DFT results

| Compound | Symmetry | Case | Method | Result |
|---|---|---|---|---|
| Sn2GeSe6 | - | two-dimensional structure, under an in-plane biaxial strain of +0.5% | r2SCAN | mean distance to the nearest neighbour 2.640 Å; height between the outermost atoms 3.184 Å; shortest distance from Sn to its first shell of neighbours 2.697 Å; longest distance from Sn to its first shell of neighbours 2.733 Å |
| Ti2SnSe6 | P-31m | +1.2% [11-20]/[1-100] shear strain | r2SCAN+D3(BJ) | mean distance to the nearest neighbour 2.581 Å; shortest distance from Sn to its first shell of neighbours 2.683 Å; longest distance from Sn to its first shell of neighbours 2.703 Å |
| BaLaS2H | P4/nmm | lattice fixed to that of BaLaS2F | r2SCAN | mean distance to the nearest neighbour 2.701 Å; mean distance from the H site to its 4 nearest neighbours 2.645 Å |
| CaTaO2 | C2/m | lattice fixed to that of CaVO2 | PBEsol | mean distance to the nearest neighbour 2.202 Å; mean distance from the Ta site to its 6 nearest neighbours 2.192 Å |
| Pb2GeCl6 | C2/m | lattice fixed to that of Pb2GeBr6 | rVV10 | mean distance to the nearest neighbour 2.901 Å; mean distance from the Cl site to its 3 nearest neighbours 2.901 Å |
| Al3S2 | R-3m | lattice fixed to that of Al3Se2 | r2SCAN | mean distance to the nearest neighbour 2.579 Å; mean distance from the S site to its 6 nearest neighbours 2.683 Å |
| In2Ga2SSe3 | Pm | -3.6% biaxial strain in the (001) plane, other dimensions held | HSE06+D3 | mean distance to the nearest neighbour 2.423 Å; shortest distance from S to its first shell of neighbours 2.326 Å; longest distance from S to its first shell of neighbours 2.523 Å |
| AlAsO4 | C222_1 | lattice fixed to that of GaAsO4 | r2SCAN | mean distance to the nearest neighbour 1.693 Å; mean distance from the Al site to its 4 nearest neighbours 1.749 Å |
| BeHgSiSe4 | I-4 | lattice fixed to that of BeHgGeSe4 | r2SCAN | mean distance to the nearest neighbour 2.337 Å; mean distance from the Si site to its 4 nearest neighbours 2.300 Å |
| TlAlPAs | Cm | lattice fixed to that of InAlPAs | r2SCAN | mean distance to the nearest neighbour 2.425 Å; mean distance from the Tl site to its 4 nearest neighbours 2.615 Å |
| Zn5HgSe3Te3 | P3m1 | +6.75% [11-20]/[1-100] shear strain | HSE06 | mean distance to the nearest neighbour 2.535 Å; shortest distance from Se to its first shell of neighbours 2.466 Å; longest distance from Se to its first shell of neighbours 2.660 Å |
| Hf3ZrPd4Ge4 | Cm | +1% strain along [100], no Poisson relaxation | r2SCAN | mean distance to the nearest neighbour 2.616 Å; shortest distance from Hf to its first shell of neighbours 2.717 Å; longest distance from Hf to its first shell of neighbours 3.353 Å |
| Rb2CaMn2Te4 | C2/m | lattice fixed to that of Cs2CaMn2Te4 | r2SCAN | mean distance to the nearest neighbour 3.009 Å; mean distance from the Rb site to its 14 nearest neighbours 4.178 Å |
| TeSeO4 | Ima2 | -4.5% biaxial strain in the (100) plane, other dimensions held | r2SCAN | mean distance to the nearest neighbour 1.777 Å; shortest distance from Te to its first shell of neighbours 1.913 Å; longest distance from Te to its first shell of neighbours 2.231 Å |
| Ba2CdP2 | Cmc2_1 | lattice fixed to that of Ba2MgP2 | r2SCAN | mean distance to the nearest neighbour 2.883 Å; mean distance from the Cd site to its 4 nearest neighbours 2.754 Å |
| Cs2CuMnI5Cl | Fmm2 | magnetic ordering: 120° spiral | PBEsol | mean distance to the nearest neighbour 2.774 Å |
| HfVSeTe3 | Pm | lattice fixed to that of HfNbSeTe3 | r2SCAN+rVV10 | mean distance to the nearest neighbour 2.686 Å; mean distance from the V site to its 6 nearest neighbours 2.731 Å |
| HfTa4W5 | P4/mmm | +1.2% [100]/[001] shear strain | r2SCAN | mean distance to the nearest neighbour 2.787 Å; shortest distance from W to its first shell of neighbours 2.763 Å; longest distance from W to its first shell of neighbours 3.507 Å |
| In4SrAs2 | R-3m | lattice fixed to that of Li4SrAs2 | r2SCAN | mean distance to the nearest neighbour 2.715 Å; mean distance from the In site to its first shell of neighbours 2.925 Å |
| Pb3GeO8 | P2 | -4.5% biaxial strain in the (001) plane, other dimensions held | r2SCAN | mean distance to the nearest neighbour 1.951 Å; shortest distance from O to its first shell of neighbours 1.835 Å; longest distance from O to its first shell of neighbours 2.148 Å |
| ScV2 | P6/mmm | (0001)-plane biaxial strain: +3%, cell clamped out of plane | r2SCAN | mean distance to the nearest neighbour 2.717 Å; shortest distance from V to its first shell of neighbours 2.689 Å; longest distance from V to its first shell of neighbours 3.026 Å |
| CuAg3Mo2Te8 | F222 | (010)-plane biaxial strain: +2%, cell clamped out of plane | r2SCAN+rVV10 | mean distance to the nearest neighbour 2.615 Å; shortest distance from Ag to its first shell of neighbours 2.745 Å; longest distance from Ag to its first shell of neighbours 3.100 Å |
| rutile VO2 | P42/mnm | +1.5% shear strain between [110] and [001] | r2SCAN | mean distance to the nearest neighbour 1.909 Å; shortest distance from O to its first shell of neighbours 1.905 Å; longest distance from O to its first shell of neighbours 1.929 Å |
| HfWO5 | Pm | (001)-plane biaxial strain: +2%, cell clamped out of plane | r2SCAN | mean distance to the nearest neighbour 1.903 Å; shortest distance from Hf to its first shell of neighbours 1.960 Å; longest distance from Hf to its first shell of neighbours 2.237 Å |